BEEF-vdW gives Li6PO5I [F-43m, no. 216] a strong optical absorption onset E_onset at 10 μm⁻¹ of 6.157 eV, a reflectivity at 589 nm of 8.581 %, a refractive index at a wavelength of 589 nm of 1.829, a k (589 nm) of 0.000, a refractive index at a wavelength of 193 nm of 2.620 and a k (193 nm) of 0.332.

HSE gives BaCaPb [P4/nmm, no. 129] a ΔEf of -0.71 eV per atom.

SevenNet-l3i5 (machine-learned potential) predicts that Sb4MnSe8 [R-3m] (+2.4% biaxial strain in the (0001) plane) has a mean atomic volume of 27.6 A^3/atom.

revTPSS gives Ag3P11 [Cm] (at 3 GPa) a me* of 0.44 m_e.

PET-OMAD-S (machine-learned potential) gives Nb6V [R-3, no. 148] an arithmetic mean of the Voigt and Reuss shear moduli of 20.87 GPa, a Hill-averaged Young's modulus of 59.80 GPa, a second-order elastic constant C11 of 173.9 GPa, a second-order elastic constant C12 of 131.4 GPa, a second-order elastic constant C13 of 140.2 GPa and a second-order elastic constant C33 of 165.2 GPa.

r²SCAN predicts that Sn6GeSi5 [P3m1, no. 156] has a cell parameter a of 4.238 angstrom, a c-axis lattice parameter of 21.13 angstrom, a crystal density of 4.676 g/cm³, an average nearest-neighbor distance of 2.542 angstrom, a shortest Si–X distance (X in the first shell) of 2.376 angstrom and a first-shell Si bond distance (max.) of 2.616 angstrom.

RPA@r²SCAN predicts that Nb3P2 [P4/mbm] has a ΔEf of -0.82 eV per atom.

r²SCAN gives Au5Al [Pmmn] a ΔEf of -0.17 eV per atom.

PBEsol+SOC gives Hf5S4 [I4/m] (remark: doubtful: it includes the strain energy of another functional's geometry) a ΔEf of -1.22 eV per atom.

DFT-LDA gives Mn2Rh3Ge [P63/mmc, no. 194] (remark: not the ground state) an average DOS within approximately ±0.4 eV of the Fermi level of 0.787 states/eV per atom, a degree of spin polarisation around EF of 8.87 % and a largest on-site spin moment of 3.757 μB.

r²SCAN+D3(BJ) gives C9H6FNO3S [P-1, no. 2] a calculated smallest direct gap of 3.298 eV.

SevenNet-l3i5+D3(BJ) (machine-learned potential) gives ZrSn3SSe7 [P3m1, no. 156] a lowest zone-centre optic mode frequency (negative when imaginary) of 14.98 cm^-1.